Calculated properties

compound & space group & case & theory & lowest optical phonon at the zone centre (negative if imaginary) [cm⁻¹] \\
\hline
In₂GeSnO₇ & Cm & - & MACE-MPA-0 (machine-learned potential) & 74.73 \\
HgAlW₂O₈ & C2/c & - & PET-MAD-S 1.6 (machine-learned potential) & 54.19 \\
Cd₂SSe & P3m1 & under 2 GPa pressure & Stillinger-Weber (force field) & 86.12 \\
3R-WS₂ & R3m & shear strain of +1.2% between the [11̄00] and [0001] directions & PET-OMAD-S+D3(BJ) (machine-learned potential) & 289.1 \\
ZrS₂ & - & freestanding sheet, biaxial in-plane strain ε = +1% & SevenNet-0+D3(BJ) (machine-learned potential) & 161.1 \\
Ru & - & (0001) in-plane biaxial strain of +0.5% & DFT-PBEsol & 195.8 \\
HfTiC₂ & P4/mmm & - & MACE-MPA-0 (machine-learned potential) & 196.6 \\
Cu₇GeSi & P3m1 & - & PET-OMat-S (machine-learned potential) & 44.44 \\
Ga₄P₃Sb & Amm2 & - & SevenNet-l3i5 (machine-learned potential) & 63.12 \\
marcasite-type OsP₂ & - & -0.8% uniaxial deformation along [010] & DFT-PBE & 152.4 \\
Mg₂HfTiO₆ & I4mm & - & SevenNet-0 (machine-learned potential) & -175.2 \\
HfGeN₂ & C2/m & - & PET-MAD-S 1.6 (machine-learned potential) & -167.6 \\